B3LYP-D4/C-PCM predicts that Si(OSiH3)2(OH)-NHSiH3 in water (pre-attack state, target bond denoted by the dash) has a distance between the central Si and the leaving N of 1.701 Å.